Ru$_{2}$YAsSi [I4mm, No. 107]
functional: HSE06
remark: doubtful: it includes the strain energy of another functional's geometry
ΔE$_{f}$: -1.07 eV/atom